Computed values

Q: What does r²SCAN+rVV10 give for (2,4-dimethylpentadienyl)(ethylcyclopentadienyl)ruthenium adsorbed on a full inhibitor layer of ethanol (bound by EtOH → C2H5O* + ½ H2; 6.7 per nm²), less one molecule per cell, on pristine (100) surface of TiN (1.78 nm² supercell) (remark: not checked against measurements)?
A: The molecular adsorption energy (negative if bound) is -0.71 eV.

Task: estimate the HSE06 (partly with r²SCAN force constants) + T-matrix and Boltzmann transport result for a Sb dopant on a Ga site in ZnInGaO4 in #160 (orientationally averaged, ordered configuration, 1×10²⁰ cm⁻³ defects in the +2 charge state, without scattering by free carriers) (remark: the same calculation in r2SCAN missed its lab check on dopants that give free carriers; the defect's scattering is probably a little low; the real, disordered material conducts heat much less well; probably a little high, from the phonon mesh).
Answer: reduction of the lattice thermal conductivity at 300 K 12 % and added thermal resistivity at 300 K 5.1 m K/kW

Q: What does B3LYP-D4/C-PCM give for the first intermediate in the aqueous cleavage of the Si-N bond of Si(NH2)-NH at a corner of the cage Si4(NH)6, whose other corners bear H (a cluster model of silicon nitride) by F⁻ (3 further explicit waters, etchant at 1 mol/L, associative path; at this point: adduct)?
A: The Si-N distance (bond to the leaving group) is 1.882 Å, the Si-F distance (new bond) is 1.846 Å and the angle between the new bond and the bond to the leaving group is 178 degrees.

Task: estimate the GGA-PBEsol result for t-phase HfO2 (space group P42/nmc) with 6.25 cation% Al and 6.25 cation% Nb (epitaxial constraint: polar phase (001), biaxial strain 0%, orientation of lowest energy for this phase, 1 SQS, Hf28Al2Nb2O64) (remark: the same calculation in r2SCAN+rVV10 missed its lab check; the tetragonal cell is distorted, and is tetragonal only on average).
Answer: mean static permittivity (at fixed strain) 24.7, static permittivity normal to the film (at fixed strain, with its fourfold axis in the film's plane) 29.8, lowest principal static permittivity (at fixed strain) 17.3, middle principal static permittivity (at fixed strain) 26.9 and highest principal static permittivity (at fixed strain) 30.0

Task: estimate the GGA-PBEsol result for interfacial Cl in the Cu(111)/Ta-TaN(0001) coincidence interface (Ta-terminated TaN, WC structure type) (interfacial solute density of one atom per 0.66 nm², 4:3 surface cells in coincidence at 30°, TaN side strained by -0.6% and -0.6%) (remark: the same calculation in r2SCAN missed its lab check; an idealized interface, with no sites tried inside the TaN; the conductor would break within itself first).
Answer: Rice-Wang change in the work of separation per solute atom (negative if embrittling) (solute on the Cu fracture surface) -3.08 eV

Task: estimate the HSE06-D3(BJ)//r²SCAN+rVV10 result for a neutral Bi atom on Si's site in H-covered Si(111) (1.15 nm² cell) (remark: r2SCAN+rVV10 missed its lab check).
Answer: segregation energy from the eighth atomic layer to the top atomic layer (negative if favourable) 0.60 eV, segregation energy from the eighth atomic layer to the second atomic layer (negative if favourable) 0.17 eV, segregation energy from the eighth atomic layer to the third atomic layer (negative if favourable) 0.02 eV, segregation energy from the eighth atomic layer to the fourth atomic layer (negative if favourable) 0.01 eV and segregation energy from the eighth atomic layer to the top atomic layer, with that site's H gone to the gas as ½ H2 (negative if favourable) -1.28 eV

Q: What does PBE0-D3(BJ) give for gaseous LaBr (remark: a ground state's spin is unsure)?
A: The La-Br distance (centre to ligand) is 2.670 Å, the intrinsic atomic orbital charge on the central La is 0.29 e and the Bader charge on the central La is 0.68 e.

Task: estimate the RPBE//rev-vdW-DF2 result for the reaction Ti(N(CH3)2)3Cp(g) + 8 Al(CH3)2Cl(g) + 9/2 H2(g) → Al3Ti(s) + AlCp(g) + 4 Al(CH3)Cl2(g) + 3 CH3NCH2(g) + 12 CH4(g) (remark: this method missed its lab check, putting depositions too far uphill).
Answer: electronic reaction energy -3.90 eV, reaction free energy with each gas at 1 bar (200 °C) -6.50 eV, reaction free energy with each gas at 1 bar (300 °C) -7.12 eV and reaction free energy with each gas at 1 bar (400 °C) -7.71 eV

Task: estimate the B2GP-PLYP-D3(BJ)//ωB97X-D3(BJ) result for the reaction Rh(CO)(PF3)(g) → Rh(CO)(g) + PF3(g) (remark: not checked against measurements).
Answer: bond dissociation energy at 0 K 1.64 eV

Q: What does rev-vdW-DF2//r²SCAN+rVV10 give for the reaction O-H* + Hf(NMe2)4 → O-Hf(NMe2)3* + HNMe2 (Hf(NMe2)4 = tetrakis(dimethylamido)hafnium) at a full inhibitor layer of acetic acid (bound by AcOH + OH* → C2H3O2* + H2O; 3.4 per nm²) on amorphous SiO2 with 4.1 OH/nm² (1.45 nm² supercell) (remark: not checked against measurements; from a constrained structure, not a true saddle; one patch of a glass that a learned potential made; the slab has a lower form)?
A: The transition-state energy (relative to the separated reactants) is 0.32 eV and the activation barrier (from the adsorbed state) is 1.14 eV.

Task: estimate the GGA-PBEsol result for interstitial C at the asymmetric 53° grain boundary (12 -10 -2 3)/(-4 -6 10 13) in hcp Ru (site ranked 10 of 123 from the most stable by a learned potential, 0.77 solute atoms per nm²) (remark: not checked against measurements; it moved off that site as it relaxed).
Answer: segregation energy from its most stable site in bulk Ru (negative if bound) -1.64 eV

Task: estimate the r²SCAN+rVV10 result for a shorted capacitor of tetragonal (P4mm) PbTiO3 (001) between Pt(001) electrodes (16 cation planes thick, ending in TiO2 below and PbO above, fcc Pt strained to fit the film, abrupt single-domain model, polarized toward the top interface) (remark: the same calculation in HSE06 missed its lab check).
Answer: electron barrier (interface that the polarization points away from) 1.00 eV, electron barrier (interface that the polarization points toward) 0.94 eV, hole barrier (interface that the polarization points away from) 1.05 eV and hole barrier (interface that the polarization points toward) 1.11 eV

Task: estimate the RPBE result for a Σ = 83 (119) symmetric tilt grain boundary about the [1-10] axis in fcc Au (remark: not checked against measurements; a lower structure may exist; the work of separation may be too high; may not be converged; may depend on the cell's size).
Answer: work of separation 1.00 J/m²

Task: estimate the HSE result for a Mn dopant on a Si site in zinc blende SiC (remark: this method missed its lab check on levels).
Answer: emission width at 300 K (hole capture at charge 0) 0.41 eV

Q: What does PBE0-D3(BJ)//ωB97X-D3(BJ) give for gaseous FeH(CO)3 (name: tricarbonylhydridoiron) (remark: not checked against measurements)?
A: The vertical ionization energy is 8.07 eV, the adiabatic ionization energy is 7.76 eV and the vertical electron affinity is 1.20 eV.

Task: estimate the r²SCAN result for a regular silicon-silicon bond near the interface of SiO2 with (001) silicon (structural model 2) (Si side of interface 1, d = 1.9 Å) (remark: one site in one model; one charge is only metastable; the same calculation in HSE06 missed its lab check).
Answer: transition level above valence band of Si (+2/+1) -0.25 eV, transition level above valence band of Si (+2/0) -0.91 eV and transition level above valence band of Si (+1/0) -1.56 eV

Task: estimate the r²SCAN+rVV10 result for non-polar orthorhombic (Pbcn) HfO2 with Pb on 6.25% of the cation sites and compensating vacancies on 3.12% of the O sites (stress-free, one quasi-random Hf30Pb2O62 cell).
Answer: mean Bader charge of Pb 1.37 e, mean Bader charge of Hf 2.73 e and mean Bader charge of O -1.36 e

Q: What does r²SCAN+rVV10 give for the etch step (*N)2(*NH)Si(OH) + HF(g) → (*N)(*NH)SiF(OH) + *NH (HF breaking the Si-N back bond (to *N), with a neighbouring group of the surface as the proton's relay) on β-Si3N4(0001) surface with 6.0 OH groups and 6.0 NH groups per nm² (1.50 nm² surface cell) (remark: one edge is a state of the slab's back; the surface is metastable, as it has a lower form)?
A: The highest occupied level of the slab (before the step, relative to vacuum) is -6.62 eV and the lowest unoccupied level of the slab (before the step, relative to vacuum) is -2.00 eV.

Q: What does LAK + Boltzmann transport with a constant relaxation time give for LiRuGa2 in #225 (structure optimized with r2SCAN) (remark: the same calculation in r2SCAN missed its lab check on Hall coefficients for a constant mean free path; the mean Hall coefficient's sign depends on the scattering that is assumed)?
A: The ordinary weak-field Hall coefficient at 295 K (negative if electron-like) is 0.532 ×10⁻¹⁰ m³/C.

Task: estimate the r²SCAN result for an O atom (bonded to 1 In, 1 Ga and 1 Zn; 2.38 Å from the defect) at an O vacancy holding two H (charge 0; as two H on metals; the missing O was bonded to 2 In, 1 Ga and 1 Zn; nearest metals In at 2.1 Å, In at 2.1 Å, Ga at 2.3 Å, Zn at 2.8 Å and Ga at 3.3 Å) in amorphous In-Ga-Zn oxide (In:Ga:Zn = 3:1:2) (remark: not checked against measurements; a learned potential made the glass; includes a lasting rearrangement of the glass; with the core hole its sign may differ).
Answer: initial-state O 1s binding-energy shift (relative to its element's mean in the defect-free film) -0.27 eV and initial-state O 1s binding-energy shift (relative to the same atom without the defect) -0.23 eV

Task: estimate the HSE06 on r²SCAN geometries result for Ca on Zn's site at the intrinsic stacking fault on (111) in ZnTe in F-43m (charge 0) (remark: not checked against measurements).
Answer: segregation energy (on the site nearest the fault plane, negative if bound) -0.087 eV

Q: What does HSE06 on r²SCAN geometries give for an O atom (bonded to 1 In and 2 Zn; to 2 In and 2 Zn without the defect; 3.47 Å from the defect) at interstitial H (charge +1; as a hydroxyl; nearest metals Zn at 2.3 Å, Zn at 2.4 Å, Ga at 2.5 Å, In at 2.9 Å and In at 2.9 Å) in amorphous mixed oxide of indium, gallium and zinc in the atomic proportions 2:1:3 (remark: such values missed their lab check; a learned potential made the glass; the sign means little, as η is near 1)?
A: The quadrupole coupling C_Q of ¹⁷O is -2.76 MHz.

Q: What does RPBE//r²SCAN+rVV10 give for the reaction N-H* + SiMe3(NMe2) → N-SiMe3* + HNMe2 (first ligand exchange) on Si(100)-(2×1), with one NH2 and one H on each dimer, and every NH2 on the same side of the row (1.18 nm² cell) (remark: r2SCAN+rVV10 missed its lab check on barriers)?
A: The activation barrier (from the adsorbed state) is 1.58 eV, the transition-state energy (relative to the separated reactants) is 1.76 eV, the reverse barrier (from the adsorbed products) is 1.44 eV and the overall barrier (largest rise from any state to a later one, desorption included) is 1.76 eV.

Q: What does r²SCAN give for V_O with added H near the a-Al2O3/a-InGaZn4O7 interface (z = 6.4 Å into amorphous InGaZn4O7, with z = 0 at interface 1) (remark: one site in one model; the passivant doesn't stay bonded at the defect; includes a wider rearrangement of the stack; not checked against measurements)?
A: The binding energy (positive if bound) relative to a free H atom (charge +1 before and after) is 3.65 eV and the binding energy (positive if bound) relative to a free H atom (Fermi level at the CBM of amorphous InGaZn4O7) is 3.31 eV.